Computed values

We ran r2SCAN+rVV10 on a Cl atom (in Cl3MoO; bonded to Mo, and to Mo of the surface; one of 2 alike) of reacted MoOCl4 (split into Cl3MoO (on Mo and O) and Cl (on Mo)) on Mo(110), with half a layer of O in threefold hollows (2×1) (coverage 0.89 per nm²) (remark: other products may be lower) and found that its bond length Cl-Mo is 2.45 Å, its bond length Cl-Mo (to the surface) is 2.58 Å and its height above the adsorbate-free surface's top heavy atom is 1.4 Å.

We ran harmonic transition-state theory on r2SCAN+rVV10//rev-vdW-DF2 on the reaction CH3C(CH)OH* + O* → CH3C(C)OH* + OH* on Ru(0001) (remark: the same calculation in rev-vdW-DF2 missed its lab check on barriers) and found that its log10 of the forward rate constant in s⁻¹ (200 °C, per site at unit coverages) is -0.8, its log10 of the forward rate constant in s⁻¹ (300 °C, per site at unit coverages) is 1.8, its log10 of the forward rate constant in s⁻¹ (400 °C, per site at unit coverages) is 3.7 and its log10 of the backward rate constant in s⁻¹ (300 °C, per site at unit coverages) is 3.9.